Calculated properties

r²SCAN+rVV10 run on InSm4S2 in Cmcm, orthorhombic (remark: 4f moments left out; the magnetic order is undecided) finished: magnetization M = 0.1 μ_B/atom
r²SCAN+rVV10 run on TiP2S6 in Fdd2, orthorhombic, (100) face finished: surface formation energy = 0.3 J m-2
r2SCAN run on SrBa3O4 in Amm2, orthorhombic, (031) face finished: surface formation energy = 0.6 J m-2
r2SCAN run on AlFe5Si4 in P212121, orthorhombic finished: ρ = 6.18 g/cm³, ΔE vs. competing phases = 39 meV per atom, cohesive energy = 4.82 eV atom⁻¹, total DOS at the Fermi energy = 0.49 per eV per atom